orthorhombic FeSe [Cmme, orthorhombic], +0.75% biaxial strain in the (001) plane by rVV10 → maximum distance from Fe to its first-shell neighbors 2.665 angstrom, perpendicular strain ε<sub>⊥</sub> along the (001) normal -0.593 %
Fe3Ni4Hg [Pmmm], +1.6% biaxial strain in the (001) plane by DFT (PBE) → maximum distance from Fe to its first-shell neighbors 2.742 angstrom, perpendicular strain ε<sub>⊥</sub> along the (001) normal -2.186 %
intermetallic FeCo<sub>2</sub>Ni [Cmmm, orthorhombic], -1% biaxial strain in the (001) plane by DFT (PBE) → maximum distance from Fe to its first-shell neighbors 2.510 angstrom, perpendicular strain ε<sub>⊥</sub> along the (001) normal 0.878 %
intermetallic Fe<sub>3</sub>CoPt<sub>3</sub>Ni<sub>5</sub> [Pmm2, orthorhombic], -0.75% biaxial strain in the (001) plane by DFT (PBE) → maximum distance from Fe to its first-shell neighbors 2.701 angstrom, perpendicular strain ε<sub>⊥</sub> along the (001) normal 0.859 %
intermetallic CoFe<sub>2</sub> [Fmmm, orthorhombic], -2% biaxial strain in the (001) plane by DFT (PBE) → maximum distance from Fe to its first-shell neighbors 2.485 angstrom, perpendicular strain ε<sub>⊥</sub> along the (001) normal 1.362 %
CsFeS2 [Immm] by DFT (PBE) → maximum distance from Fe to its first-shell neighbors 2.224 angstrom
Fe<sub>2</sub>BSb [P2<sub>1</sub>, monoclinic], +0.75% biaxial strain in the (001) plane by DFT (PBE) → maximum distance from Fe to its first-shell neighbors 2.190 angstrom, perpendicular strain ε<sub>⊥</sub> along the (001) normal -0.792 %
intermetallic Fe<sub>3</sub>Co [Cmmm, orthorhombic] by DFT (PBEsol) → maximum distance from Fe to its first-shell neighbors 2.433 angstrom
Mn5Fe5B4Si2 [Cm], -2% biaxial strain in the (001) plane by DFT (PBEsol) → maximum distance from Fe to its first-shell neighbors 2.497 angstrom, perpendicular strain ε<sub>⊥</sub> along the (001) normal 1.334 %
NaLiFe2F6 [Amm2], -1% uniaxial strain along [001] by DFT (PBEsol) → maximum distance from Fe to its first-shell neighbors 2.072 angstrom, average Poisson strain 0.342 %
Mn3FeP4 [Pm], -0.75% biaxial strain in the (010) plane by DFT (PBE) → maximum distance from Fe to its first-shell neighbors 2.349 angstrom, perpendicular strain ε<sub>⊥</sub> along the (010) normal 0.851 %
intermetallic Fe<sub>2</sub>Ni [C2/m, monoclinic], -1% biaxial strain in the (001) plane by DFT (PBEsol) → maximum distance from Fe to its first-shell neighbors 2.554 angstrom, perpendicular strain ε<sub>⊥</sub> along the (001) normal 1.077 %